DFT results

free-standing (111) slab of polar orthorhombic (Pca21) HfO2 with 6 cation layers, polar axis ∥ c, 1×2 cell (90 Å²), per cell: 2 OH⁻ added on the (+) face, as many H⁺ on the (−) face, 2 mid-film Hf replaced by Y, 1 O vacancy
functional: one-shot HSE06 on r2SCAN+rVV10 orbitals and geometries
remark: not checked against measurements
E_sol vs. Y2O3 (bixbyite, consumed) and HfO2 (monoclinic, released): 0.582 eV per Y

a free-standing (10-10) film of 6 cation layers cut from wurtzite (P63mc) AlN, 3×2 cell, bare, doped with 1 Y for Al per 92 Å² cell, dopants in the second cation layer
functional: r2SCAN+rVV10
remark: not checked against measurements
solution energy (taking up rock-salt YN and giving off wurtzite AlN): 1.789 eV per Y
change in E_vac(dopant side) − E_vac(far side) due to doping: -0.25 eV